Computed values

the gas-phase reaction WOF4(AsH3) → WOF4 + AsH3
functional: PBE0-D3(BJ)
remark: this method missed its lab check
ΔS_rxn at 298 K and 1 bar: 134 J/(mol K)

amorphous In-Zn oxide (In:Zn = 2:1), In atom (with a share of the trapped electrons; neighbours O at 2.13, 2.13 and 2.33 Å; H at 2.24 Å; nearest metal In at 2.73 Å; 1.71 Å from the defect) at an O vacancy holding one H (charge -1; as H on metal; the missing O was bonded to 3 In; nearest metals In at 1.7 Å, In at 2.3 Å, In at 2.5 Å, In at 3.0 Å and In at 3.0 Å)
functional: r2SCAN ΔSCF
remark: not checked against measurements; a learned potential made the glass; the structure isn't a minimum in HSE06; it may ionize in a larger cell; metals trap two of the electrons, and in HSE06 such forms are almost never as stable as charge +1; without the cell's charged background, about 0.2 eV higher per unit of positive charge
indium 3d core-level binding energy minus its mean value in the film without defects: -0.09 eV

TiB₂ (P6/mmm), vacancy-mediated migration of Ge, substituting for Ti, as a complex with a vacant Ti site
functional: RPBE on r2SCAN geometries
remark: not checked against measurements; activation energies built on it missed their lab check
migration energy in the (001) plane: 4.54 eV
upper bound on the 3D migration barrier: 8.00 eV
highest saddle-point energy for solute jumps, relative to the most stable solute–vacancy pair: 4.54 eV

reaction Rh(CH2CHCHCH2)(Cp)* → Rh(cyclo[CCHCHCHCH])(CH2CHCHCH2)* + H* on Rh(211) precovered with 1.7 (Cp) per nm², simulation cell of 1.78 nm² in the surface plane
functional: optB88-vdW//rev-vdW-DF2
remark: the same calculation in rev-vdW-DF2 missed its lab check on clean surfaces' barriers; the layer rearranges into a higher form than its reference, and a lower one may exist; the search may have missed a lower arrangement of the layer
activation energy from the adsorbed reactant: 0.61 eV
E_TS − E(gas-phase reactant): -2.11 eV
transition-state energy relative to that on the clean surface, both referenced to the gas phase: 1.07 eV

one Ta adatom on the Ir(111) surface biaxially compressed by 1.5%
functional: transition-state theory on RPBE with r2SCAN+rVV10's prefactor
remark: not checked against measurements
rate constant k_hop(25 °C) per path, easiest direction: 2900 s⁻¹
rate constant k_hop(100 °C) per path, easiest direction: 180000 s⁻¹
rate constant k_hop(250 °C) per path, easiest direction: 2e+07 s⁻¹
rate constant k_hop(400 °C) per path, easiest direction: 2.8e+08 s⁻¹

Sb in place of one Si atom in the top plane of the Si-terminated hexagonal MoSi2(10-11) surface
functional: rev-vdW-DF2
Sb height above the topmost atoms of the clean surface: 0.39 Å
Δr(Sb) relative to the lattice site: 0.39 Å
distance from the antimony atom to its nearest silicon neighbor: 2.64 Å
distance from the antimony atom to its nearest molybdenum neighbor: 2.85 Å
Bader net atomic charge Q(Sb): 0.00 e
greatest distance moved by a host atom: 0.16 Å

wurtzite AlN with 8.33% Ga and 8.33% La on the cation sublattice, zero stress, single Al₄₀Ga₄La₄N₄₈ SQS, homogeneous polarization switching via the nonpolar h-BN-like phase
functional: DFT (r2SCAN)
remark: the same calculation in r2SCAN+rVV10 missed its lab check; real films switch at far lower fields
intrinsic E_c from the steepest slope of the path (forward): 34.8 MV/cm
E_c (intrinsic, max. path slope, backward): 34.2 MV/cm

SiH₃N(CH₃)₂ adsorbed on the (100) face of CoSi terminated by both cobalt and silicon and already bearing 13.7 silicon adatoms per square nanometer, simulation cell of 1.17 nm² in the surface plane
functional: r2SCAN+rVV10//rev-vdW-DF2
remark: the same calculation in rev-vdW-DF2 missed its lab check on clean surfaces; an adsorbed state may be short-lived; it may split as it lands; the slab's lower magnetic state isn't used; it binds differently on the clean surface
shift in adsorption energy vs. the clean surface (positive if weaker): 1.27 eV

Si₃N₄ capped with SiO₂, Si atom (bonded to 3 N at 1.67 to 1.70 Å and 1 Se at 2.72 Å; bonded to the added Se; 5.8 Å into the amorphous Si3N4 from the other interface) at an N dangling bond (backed by two Si) with Se in place of the N (charge +2; 5.3 Å into the amorphous Si3N4 from the interface) in a stack
functional: HSE06 ΔSCF
remark: atoms' shifts narrowly missed their lab check; one small model of the interface; the frozen core made Si's shifts 12% too large in test molecules
XPS binding-energy shift of Si 2p from the same atom's defect-free value: 1.55 eV

hydroxylated bixbyite In2O3(111), with 3.4 bridging OH per nm², reaction O-H* + InMe2Cl → O-InMeCl* + CH4 (first ligand exchange), 1.78 nm² cell
functional: ωB97M-V//r2SCAN+rVV10
remark: r2SCAN+rVV10 missed its lab check on barriers; a higher saddle may lie on the way
E_a from the adsorbed state: 1.70 eV
apparent activation energy (TS relative to the separated reactants): -0.51 eV
reverse barrier from the adsorbed products: 1.70 eV

(110)-oriented silicon with hydrogen surface termination outside the reaction site, band of the rock of SiH3 bonded to Si (mixed with the motion of the slab's own bonds; 2 modes per cell) at the reacting site after the step SiH3CH3(g) → SiH3* + CH3* (at two bonded surface atoms (bare Si and bare Si)), lateral cell size 1.3 nm²
functional: DFT-PBEsol
remark: not checked against measurements; the product may have lower forms
IR band intensity per simulation cell (electric field along the surface normal): 0.9 km/mol

gas-phase abstraction Ru(EtCp)(dmpd) + F → Ru(CH3C(CH2)CHC(CH2)CH2)(EtCp) + HF, dmpd: 2,4-dimethylpentadienyl
functional: ωB97M-V//ωB97X-D3(BJ)
Eckart-barrier tunneling enhancement factor at the highest saddle point at 100 °C: 1
Eckart-barrier tunneling enhancement factor at the highest saddle point at 200 °C: 1
Eckart-barrier tunneling enhancement factor at the highest saddle point at 300 °C: 1
Eckart-barrier tunneling enhancement factor at the highest saddle point at 400 °C: 1

ZrSi2 (Cmcm), (010) surface, C49 structure, axes c < a < b, 22.3 Å slab, relaxed in the 1×1 cell, a cut that shares one atomic plane's atoms between the two sides, with Si outermost on both sides
functional: DFT (r2SCAN)
work function φ: 4.55 eV
lab value: ZrSi2 (Cmcm): work function = 3.9 eV

amorphous In-Zn-O with In:Zn = 1:2, H atom (of a hydroxyl; nearest O at 0.962 and 2.61 Å; its O has Zn at 1.93 Å (which has 4 O), Zn at 2.00 Å (5 O)) at interstitial H (charge -1; as a hydroxyl; nearest metals Zn at 2.4 Å, Zn at 2.5 Å, In at 2.9 Å, Zn at 3.0 Å and In at 3.1 Å)
functional: HSE06 on r2SCAN geometries
remark: such values missed their lab check, which had only other elements; a learned potential made the glass; it may ionize in a larger cell; metals trap two of the electrons, and in HSE06 such forms are almost never as stable as charge +1; includes a lasting rearrangement of the glass
²H C_Q: 0.320 MHz
EFG asymmetry parameter η: 0.02

Ga vacancy near the SiO₂/Al₀.₂₅Ga₀.₇₅N interface, polar faces, 0.8 Å into the Al0.25Ga0.75N from interface 1, the metal face, (0001), of Al0.25Ga0.75N against SiO2, at a site bonded to 3 N + 1 O
functional: TASK
remark: one site in one model; shallow levels aren't counted; the defect moves or rebonds away from this site; includes a wider rearrangement of the stack
preferred charge state in the p-type limit (Fermi level at the Al₀.₂₅Ga₀.₇₅N VBM): 3 e
stable charge state at the CBM of Al₀.₂₅Ga₀.₇₅N: -3 e

MgZnSe₂ (P4̄m2), substitutional Al on the Zn site, ordered alloy
functional: DD-RSH-CAM
nearest-neighbour Al–Se distance, charge state +1: 2.39 Å
Al displacement from the ideal lattice site, charge state +1: 0.00 Å